{"formula": "monoclinic CuAuSn6Bi2", "sg": "C2, #5", "xc": "PBEsol", "mean bond length between the Cu site and its 8 nearest neighbours [angstrom]": 2.802}